Computed values

[r²SCAN+SOC] tetragonal Cu3AsSe4 (space group I-42m), point defect Ta(Cu) (site 2 of 2), 1/15 substitution: density of states within about 0.4 eV of the Fermi level = 0.367 states/eV per atom
[MN12-SX] trigonal SrPt2B (space group P3212), point defect Ga(B), 1/9 substitution: density of states within about 0.4 eV of the Fermi level = 0.298 states/eV per atom
[BEEF-vdW] tetragonal SrCuIn3 (space group I4mm), point defect La(Sr), 1/5 substitution: density of states within about 0.4 eV of the Fermi level = 0.441 states/eV per atom
[GGA-PBEsol] trigonal LuPdSn (space group P31m), neutral point defect V(Pd) (next to 3 Lu and 6 Sn), supercell size: 27 atoms: density of states within about 0.4 eV of the Fermi level = 0.405 states/eV per atom
[vdW-DF2] rhombohedral Ti4Co3 (space group R-3): density of states within about 0.4 eV of the Fermi level = 1.179 states/eV per atom, spin polarisation near the Fermi level = 8.19 %, largest spin moment on one atom = 0.454 μB
[GGA-PBEsol] rhombohedral CoAg2Al2 (space group R3m), point defect Pt(Co), 1/7 substitution: density of states within about 0.4 eV of the Fermi level = 0.591 states/eV per atom, spin polarisation near the Fermi level = -27.57 %, net spin moment of the cell = 5.799 μB, largest spin moment on one atom = 1.020 μB
[r²SCAN+D3(BJ)] Sr4Au5Ge3 (space group Cm): density of states within about 0.4 eV of the Fermi level = 0.295 states/eV per atom
[GGA-PBEsol] tetragonal CuNi2AlTe4 (space group I-4): density of states within about 0.4 eV of the Fermi level = 0.715 states/eV per atom, energy of mixing from Cu3AlTe4 and Ni3AlTe4 in the I-42m structure = 4.860 meV/atom
[GGA-PBEsol] hexagonal CaCo5 (space group P6/mmm), point defect La(Ca), 1/6 substitution: density of states within about 0.4 eV of the Fermi level = 1.374 states/eV per atom, spin polarisation near the Fermi level = -72.89 %, largest spin moment on one atom = 1.677 μB
[HISS] Pt2CuGa (space group I4/mmm), neutral Cu-on-Pt antisite, 32-atom cell: density of states within about 0.4 eV of the Fermi level = 0.189 states/eV per atom
[GGA-PBEsol] hexagonal La5Sb3 (space group P63/mcm): density of states within about 0.4 eV of the Fermi level = 1.040 states/eV per atom
[GGA-PBEsol] La2Sc (space group R32), K substituting for La (next to 6 La and 6 Sc), 1 in 16: density of states within about 0.4 eV of the Fermi level = 1.603 states/eV per atom